Calculated properties

r²SCAN+rVV10 run on Cd₄Te₂SeS [R3m] finished: bulk modulus = 49 GPa
r²SCAN+rVV10 run on Na2Si4O9 [P-1] finished: shear modulus = 24 GPa, Young's modulus = 58 GPa
r²SCAN run on GdMgAlO₄ [Pnma] finished: volume = 10.4 Å³ per atom
r²SCAN run on K₂BaLa₂Ti₄O₁₃ [I4/mmm] finished: density = 5.15 g/cm³, cohesive energy = 6.40 eV/atom
r²SCAN run on Sc₂Nb₅C₅ [P1̄], neutral missing C atom finished: change of the net moment by a vacancy = 0.00 μB
r²SCAN run on K₂TiAs₂ [Ibam] finished: density = 2.92 g/cm³, energy above competing phases = -57 meV/atom, cohesive energy = 3.25 eV/atom
r²SCAN run on LiDyOF₂ [Cmcm] (remark: 4f moments left out) finished: net magnetic moment = 0.00 μB per atom
r²SCAN+rVV10 run on Mg₄Pd₅Sb₄ [R3m] finished: net magnetic moment = 0.00 μB per atom
GGA-PBEsol run on Sc4Ti4WRu6Ir [Fm-3m], (210) surface finished: surface energy = 2.48 J/m²
r²SCAN run on MnCr2O4 [Fd-3m], (100) surface (remark: on (100), next to Cr and O) finished: barrier to splitting gaseous H2 in r2SCAN = 0.89 eV, barrier to splitting adsorbed H2 in r2SCAN = 1.06 eV, transition-state energy for splitting H2 in r2SCAN = 0.89 eV, energy of H2's fragments side by side in r2SCAN = 0.45 eV
vdW-DF-cx run on TaSeBr [C2/m] finished: exfoliation energy = 19.2 meV/Å²
r²SCAN+rVV10 run on Cs₃YF₆ [Ia3̄] finished: calculated band gap = 5.83 eV
r²SCAN run on Rh₅AgSn₂ [Cmmm] finished: density = 11.48 g/cm³, cohesive energy = 4.81 eV/atom, states at Fermi level = 0.49 per eV per atom
r²SCAN run on Mn₃₂Co₃₁ [Im3̄m], interstitial H finished: binding energy of one added H atom = 0.76 eV, volume that one added H atom takes up = 1.5 Å³, change of the cell's net moment with one H atom added = 0.37 μB, net moment lost on adding one H atom = -0.37 μB
a learned potential, on slabs that it relaxed and DFT didn't run on Rb₄BeNb₂Te₈ [P1̄] finished: mean surface energy of the equilibrium shape, from slabs that a learned potential relaxed and DFT didn't = 0.18 J/m², share of the equilibrium shape on its main form of face, from slabs that a learned potential relaxed and DFT didn't = 29 %, flatness of the equilibrium shape, from slabs that a learned potential relaxed and DFT didn't = 1.12, elongation of the equilibrium shape, from slabs that a learned potential relaxed and DFT didn't = 1.32, sphericity of the equilibrium shape, from slabs that a learned potential relaxed and DFT didn't = 0.87
r²SCAN run on cadmium silicon phosphide chalcopyrite finished: calculated band gap = 1.60 eV [lab value: band gap = 2.2 eV (chalcopyrite, 298 K)]
r²SCAN run on Ag₂GeS₃ [Cmc2₁] finished: formation energy = -0.30 eV per atom [lab value: formation enthalpy = -198 kJ/mol (298 K, EMF)]
OFR2 run on CoRh2Zn [Fm-3m] finished: net magnetic moment = 0.94 μB per atom
r²SCAN run on Hf₂Pb₂N [P3̄m1], (0001) surface finished: surface energy = 0.09 J/m²
r²SCANh run on RaZn₇Sc₁₆O₃₂ [Cm] finished: formation energy = -3.23 eV per atom
r²SCAN run on Mo₂NiRu [Pmmn] finished: volume = 13.7 Å³ per atom
r²SCAN run on AlHf₃N₂ [P6₃/mmc], (101̄1) surface finished: surface energy = 2.00 J/m²
r²SCAN run on LaGdO3 [Pnma], (100) surface finished: surface energy = 1.01 J/m²
r²SCAN run on TbScFe2Si4 [P21/m], (100) surface, another cut, no spin finished: surface energy = 1.53 J/m²
r²SCAN run on Al₄Mo₂O₉ [P3̄c1], (101̄0) surface finished: surface energy = 2.48 J/m²
r²SCAN run on Ni₆RuZn [Fm3̄m], (111) surface finished: surface energy = 2.05 J/m²
revTPSS run on Ta₃Au [P4/nmm] finished: net magnetic moment = 0.00 μB per atom
r²SCAN+rVV10 run on CdZn₃As₂Cl₂ [Pmc2₁], (010) surface finished: surface energy = 0.48 J/m²
a search for hops corrected in HSE06 (with a learned potential, which alone relaxed some or all structures) run on lutetium scandate [Ibca] finished: migration barrier for interstitial Cu along the easiest path, by HSE06 = 0.38 eV
HSE06 run on cation-ordered wurtzite Zn₃WN₄ finished: calculated least direct gap = 4.04 eV, density = 7.36 g/cm³, energy above competing phases = -126 meV/atom
r²SCAN run on C15 TaBe₂ finished: net magnetic moment = 0.00 μB per atom
r²SCAN+rVV10 run on La₃TiSb₅ [P6₃/mcm] finished: net magnetic moment = 0.00 μB per atom